Simulation summary

* orthorhombic CuNi₂Ta₄ (space group Cmmm): PET-OMat-S (machine-learned potential) (remark: without LO-TO splitting) top optical phonon 325 cm-1
* tetragonal AsIn₄P₂Sb (space group P-4m2): PBEsol computed band gap 0.00 eV